Relaxed structures from a DFT study of the aqueous cleavage of the W-O bond of WO2(OH)-OWO2OH (a cluster model of WO3) by HF with H3O⁺; 3 further explicit waters, its parts already together

They can include metastable forms and fragments. Learned potentials proposed many of the starting structures.

An intermediate (1 F, 12 H, 11 O and 2 W atoms, charge +1, singlet), relaxed in B3LYP-D4 in a continuum of water:
26
pbc="F F F"
O 1.307 0.152 -3.094
W 0.042 -0.47 -1.85
O 0.339 -2.147 -1.939
O -0.514 1.763 -1.709
O 0.997 -0.016 -0.295
W 1.579 1.233 1.055
O -0.713 1.308 1.501
O 3.286 0.983 0.973
O 1.292 -0.628 2.312
F 1.492 1.972 2.828
O -1.501 -0.405 -2.955
O -1.522 -0.679 -0.296
O 1.328 2.692 0.138
O -0.705 -2.298 1.581
H -0.71 2.243 -2.53
H -2.151 0.316 -2.95
H -0.975 1.021 2.391
H 0.082 2.332 -1.17
H -1.231 0.753 0.879
H 1.251 -0.505 3.275
H -2.415 -0.889 -0.619
H 1.902 -0.461 -3.557
H -1.286 -1.353 0.419
H 0.56 -1.257 2.072
H -1.343 -2.502 2.286
H -0.394 -3.159 1.254

The products' complex (1 F, 12 H, 11 O and 2 W atoms, charge +1, singlet), relaxed in B3LYP-D4 in a continuum of water:
26
pbc="F F F"
O 0.761 0.433 -1.832
W -0.802 1.195 -1.859
O -1.444 0.838 -3.419
O -1.584 -0.505 -0.885
O -0.547 1.837 0.276
W 0.931 -1.341 1.982
O 2.151 -0.337 0.346
O 0.429 -2.47 3.188
O 0.003 -2.019 0.406
F 2.483 -0.666 2.892
O -0.418 3.031 -2.156
O -2.923 1.771 -1.285
O -0.136 0.018 2.185
O 2.498 -2.896 1.357
H -0.957 -1.126 -0.368
H 2.222 -3.828 1.367
H 2.939 -2.748 0.503
H -2.437 -0.441 -0.425
H 2.729 0.395 0.616
H 0.285 -2.841 -0.025
H -3.083 2.327 -0.504
H -3.462 2.136 -2.007
H 1.663 -0.041 -0.467
H -1.023 2.601 0.639
H 0.155 3.507 -1.531
H -0.434 1.169 1.006

The reactants' complex (1 F, 12 H, 11 O and 2 W atoms, charge +1, singlet), relaxed in B3LYP-D4 in a continuum of water:
26
pbc="F F F"
O 3.041 1.751 -3.128
W 1.971 1.14 -1.92
O 2.915 0.288 -0.728
O 1.123 2.578 -1.121
O 0.747 -0.056 -2.723
W -0.466 -1.482 -2.429
O 0.233 -2.619 -1.321
O -0.755 -2.293 -3.927
O -2.1 -0.899 -1.774
F -2.302 1.621 1.469
O -2.368 -0.741 0.854
O 0.013 -1.891 1.343
O 0.313 2.256 1.36
O 1.656 0.053 1.617
H 0.792 2.515 -0.167
H -2.261 -0.844 -0.781
H -2.348 0.645 1.235
H 1.004 -0.74 1.54
H -3.123 -1.225 1.229
H -1.542 -1.21 1.159
H 0.111 -2.618 1.98
H 0.165 -2.276 0.447
H -0.659 2.101 1.429
H 0.526 2.97 1.983
H 2.206 0.063 0.78
H 1.11 0.915 1.593

The reactants' complex (1 F, 12 H, 11 O and 2 W atoms, charge +1, singlet), relaxed in B3LYP-D4 in a continuum of water:
26
pbc="F F F"
O -1.11 1.561 3.131
W -0.329 0.156 2.091
O -0.79 -1.138 3.129
O 1.392 0.387 2.415
O -0.041 -0.846 0.449
W -0.182 -1.503 -1.288
O 0.012 2.012 0.566
O -0.593 -3.142 -1.039
O 1.951 -1.779 -0.945
F 3.147 -0.205 0.841
O 0.496 0.647 -1.713
O -2.283 0.35 1.017
O -1.922 -0.765 -1.534
O 0.341 -1.659 -3.108
H 2.533 -1.878 -1.717
H 2.41 -1.194 -0.288
H -1.077 2.485 2.835
H -2.323 0.074 0.071
H 0.347 1.265 -0.956
H 0.188 1.09 -2.519
H -2.784 1.177 1.109
H 2.452 0.065 1.516
H -0.757 2.595 0.437
H -2.665 -1.358 -1.743
H 0.845 -0.99 -3.6
H 0.742 2.593 0.843
